Computed values

We ran PBEsol on IrAl<sub>2</sub> [Immm] and found that its speed of sound (shear waves, polycrystal) is 3.508 km/s and its Debye temperature (elastic) is 480.9 K.
We ran SOGGA on IrInS [Pmn2<sub>1</sub>] and found that its speed of sound (shear waves, polycrystal) is 2.637 km/s and its Debye temperature (elastic) is 335.1 K.
We ran PBEsol on Sc6CuP2 [P-62m] and found that its speed of sound (shear waves, polycrystal) is 3.495 km/s and its Debye temperature (elastic) is 438.5 K.
When Cd<sub>6</sub>Te<sub>5</sub>S [I222] is calculated with PET-OMat-S (machine-learned potential), the speed of sound (shear waves, polycrystal) is 1.634 km/s and the Debye temperature (elastic) is 174.2 K.
We ran HISS on La<sub>2</sub>Al<sub>2</sub>SeS<sub>3</sub> [Pm] and found that its speed of sound (shear waves, polycrystal) is 3.058 km/s and its Debye temperature (elastic) is 356.3 K.
We ran PET-MAD-S 1.6 (machine-learned potential) on BaSr<sub>2</sub>Pb<sub>3</sub>Se<sub>5</sub>S [P1] and found that its speed of sound (shear waves, polycrystal) is 2.102 km/s and its Debye temperature (elastic) is 221.9 K.
We ran PET-MAD-S 1.6 (machine-learned potential) on Sr<sub>2</sub>Mg<sub>2</sub>CdAgSn<sub>4</sub> [C222] and found that its speed of sound (shear waves, polycrystal) is 2.097 km/s and its Debye temperature (elastic) is 230.9 K.
We ran PBEsol on Si<sub>3</sub>N<sub>2</sub>O<sub>3</sub> [Cmcm] and found that its speed of sound (shear waves, polycrystal) is 5.914 km/s and its Debye temperature (elastic) is 947.0 K.
We ran HSE06 on NbV<sub>3</sub>O<sub>10</sub> [P1] and found that its speed of sound (shear waves, polycrystal) is 1.838 km/s and its Debye temperature (elastic) is 228.4 K.
We ran PET-OMAD-S (machine-learned potential) on HgZn2CdTe4 [Pm] and found that its speed of sound (shear waves, polycrystal) is 1.623 km/s and its Debye temperature (elastic) is 172.4 K.
We ran optB88-vdW on LiCd<sub>2</sub>InTe<sub>2</sub>Se<sub>2</sub> [Fmm2] and found that its speed of sound (shear waves, polycrystal) is 1.594 km/s and its Debye temperature (elastic) is 168.4 K.
We ran PBEsol on Al4PAsSb2 [I-42m] and found that its speed of sound (shear waves, polycrystal) is 3.025 km/s and its Debye temperature (elastic) is 342.1 K.
When Cd<sub>4</sub>S<sub>2</sub>SeTe [Cm] is calculated with PBEsol, the speed of sound (shear waves, polycrystal) is 1.676 km/s and the Debye temperature (elastic) is 185.8 K.
We ran PET-MAD-S 1.6 (machine-learned potential) on Zn<sub>4</sub>Te<sub>3</sub>Se [P-43m] and found that its speed of sound (shear waves, polycrystal) is 2.118 km/s and its Debye temperature (elastic) is 234.3 K.
We ran SevenNet-0 (machine-learned potential) on MgGa<sub>2</sub>Te<sub>2</sub>Se<sub>2</sub> [C2] and found that its speed of sound (shear waves, polycrystal) is 1.580 km/s and its Debye temperature (elastic) is 170.7 K.
We ran PBEsol on Cu<sub>3</sub>AlNi<sub>2</sub> [P3m1] and found that its speed of sound (shear waves, polycrystal) is 2.837 km/s and its Debye temperature (elastic) is 419.8 K.
We ran MACE-MPA-0 (machine-learned potential) on K3RbSnGeAs4 [P1] and found that its speed of sound (shear waves, polycrystal) is 1.276 km/s and its Debye temperature (elastic) is 132.6 K.
When MgCdHgTe<sub>3</sub> [Cm] is calculated with r2SCAN, the speed of sound (shear waves, polycrystal) is 1.553 km/s and the Debye temperature (elastic) is 159.1 K.
When AlInSi2O7 [C2] is calculated with r2SCAN, the speed of sound (shear waves, polycrystal) is 4.020 km/s and the Debye temperature (elastic) is 609.5 K.
We ran MACE-MPA-0 (machine-learned potential) on Mg4Zn2GeO8 [I4/mmm] and found that its speed of sound (shear waves, polycrystal) is 4.162 km/s and its Debye temperature (elastic) is 630.2 K.
We ran PBEsol on B<sub>7</sub>NP<sub>6</sub> [I-4m2] and found that its speed of sound (shear waves, polycrystal) is 6.750 km/s and its Debye temperature (elastic) is 1007 K.
We ran PBEsol on CaLuLiS<sub>3</sub> [C2/m] and found that its speed of sound (shear waves, polycrystal) is 2.986 km/s and its Debye temperature (elastic) is 364.5 K.
We ran PBEsol on NbPt<sub>2</sub>Cu [Pmmm] and found that its speed of sound (shear waves, polycrystal) is 2.538 km/s and its Debye temperature (elastic) is 345.9 K.
We ran HSE06 on WRh<sub>2</sub> [Immm] and found that its speed of sound (shear waves, polycrystal) is 3.093 km/s and its Debye temperature (elastic) is 425.2 K.
We ran PBEsol on Ag4Zn2Si2Se5S3 [P1] and found that its speed of sound (shear waves, polycrystal) is 1.942 km/s, its Debye temperature (elastic) is 231.7 K and its direction-averaged hole mass m<sub>h</sub> (harmonic mean) is 0.568 m₀.
When Ba<sub>3</sub>SrGa<sub>4</sub>Si<sub>4</sub> [P-6m2] is calculated with PBEsol, the speed of sound (shear waves, polycrystal) is 2.940 km/s and the Debye temperature (elastic) is 329.3 K.
When NaAgTe [Cmme] is calculated with PBEsol, the speed of sound (shear waves, polycrystal) is 1.175 km/s and the Debye temperature (elastic) is 125.6 K.
We ran PET-OMAD-S (machine-learned potential) on Sc4Te5S [P-1] and found that its speed of sound (shear waves, polycrystal) is 2.458 km/s and its Debye temperature (elastic) is 270.5 K.
We ran PET-MAD-S 1.6+D3(BJ) (machine-learned potential) on Mg<sub>2</sub>AsP<sub>7</sub> [P1] and found that its speed of sound (shear waves, polycrystal) is 3.629 km/s and its Debye temperature (elastic) is 443.9 K.
When Zn<sub>2</sub>CdHg<sub>3</sub>O<sub>6</sub> [P1] is calculated with MACE-MPA-0+D3(BJ) (machine-learned potential), the speed of sound (shear waves, polycrystal) is 1.333 km/s and the Debye temperature (elastic) is 180.4 K.
We ran Stillinger-Weber (force field) on Cd<sub>2</sub>HgZnSe<sub>2</sub>S<sub>2</sub> [Pmm2] and found that its speed of sound (shear waves, polycrystal) is 2.320 km/s and its Debye temperature (elastic) is 263.4 K.
When Sn<sub>3</sub>SiGe [R3m] is calculated with GFN1-xTB (tight binding), the speed of sound (shear waves, polycrystal) is 1.942 km/s and the Debye temperature (elastic) is 211.6 K.